compound	space group	case	method	remark	result
GeHfO8TiZr	I-4	-	GGA-PBE	-	computed energy gap 3.19 eV
CdS2Te2Zn3	Cmm2	-	PBE+D3(BJ)	-	V/N 25.3 Å3/atom
ordered Sn0.5Si0.5O2	-	(100)-oriented film, about 9 Å thick (on the ordered crystal's own axes)	HSE06@PBE	-	computed energy gap 3.59 eV
hexagonal gallium(II) sulfide	-	atomically thin sheet, 1 layer	PBE+D3(BJ)	-	cleavage energy 0.29 J m⁻²
lutetium gallium oxide (LuGaO3)	C2/m	(001) surface plane, 11.9 Å film	HSE06	-	ionization energy 7.42 eV
beta-copper pyrophosphate	C2/m	(110) surface plane, 5.2 Å film	GGA-PBE	-	surface energy per unit area 0.32 J m⁻²
Pb3SSe2	Immm	(001) surface plane, 19.6 Å film	HSE06@PBE	doubtful: the step to a band edge, which was taken from another method's bands, may not hold here	ionization energy 4.84 eV
intermetallic TaFe	Pm-3m	-	RPBE	-	V/N 14.8 Å3/atom
titanium platinum palladium silicide (Ti2PtPdSi2)	Pmn21	Ga-for-Si substitution (Ga(Si)) (next to 1 Pd, 3 Pt and 5 Ti), 1 in 8	PET-OMat-S+D3(BJ) (machine-learned potential)	-	substitutional energy 0.89 eV
ordered Si1.5Ge1.5N4	Pm	neutral Si vacancy (V(Si)) (site 1 of 3), 28-atom cell, from the pure elements	GGA-PBEsol	-	E_form 11.79 eV
B2GaN6Sc3	Cm	-	GGA-PBE	-	V/N 10.8 Å3/atom
HfNi2Si2	I4/mmm	-	GGA-PBE	-	mean density of states in a window of roughly ±0.2 eV centred on EF 0.526 states/eV per atom
intermetallic OsPt4	R-3m	neutral Pt vacancy (V(Pt)) (next to 12 Pt), 35-atom cell	PBE+rVV10L	-	mean density of states in a window of roughly ±0.4 eV centred on EF 1.150 states/eV per atom
cobalt nickel silicide (CoNiSi4)	R-3m	(11-20) surface plane, 7.5 Å film	GGA-PBE	-	mean density of states in a window of roughly ±0.2 eV centred on EF 0.386 states/eV per atom
lanthanum yttrium aluminum oxide (LaYAl2O6)	R32	-	GGA-PBEsol	-	V/N 10.5 Å3/atom
hafnium tungsten nitride (HfWN2)	P-6m2	-	rSCAN	-	mean density of states in a window of roughly ±0.4 eV centred on EF 0.258 states/eV per atom